Crystal & Symmetry & Case & Method & Remark & ΔE$_f$ [eV/atom] \\
\hline
NiGe & Pmmn & - & r2SCAN meta-GGA & doubtful: it includes the strain energy of another functional's geometry & -0.14 \\
ordered W0.5Mo0.5PI & Pmc21 & - & r2SCAN+D3(BJ) & - & -0.03 \\
YSc$_4$AlN$_6$ & No. 8 & - & GGA-PBEsol & - & -1.83 \\
ZnSnS3 & P3m1 & started as Cm & PBE+D3(BJ) & - & -0.54 \\
CuBiN$_2$ & No. 122 & - & PET-MAD-S 1.6 (machine-learned potential) & - & 0.83 \\
Ca$_2$MgCo$_9$ & No. 160 & - & GGA-PBE & - & 0.06 \\
CrFePt2P2 (chromium iron platinum phosphide) & P-62m, hexagonal & - & PET-OMat-S (machine-learned potential) & - & -0.27 \\
LaYN$_2$ & No. 123 & - & PET-MAD-S 1.6 (machine-learned potential) & - & -1.74 \\